Calculated properties

lithium cadmium gallium sulfide (Li₃CdGaS₄) (I4̄, no. 82)
functional: HSEsol
E_f: -1.01 eV atom⁻¹

Ag5Fe3In2S10 (Pm)
functional: r2SCAN+rVV10
magnetic moment per atom: 0.00 μB per atom